CrSi (space group P213), (001) surface, 9.1 Å film; DFT-LDA (remark: doubtful: it includes the strain energy of another functional's geometry); surface energy 2.59 J/m²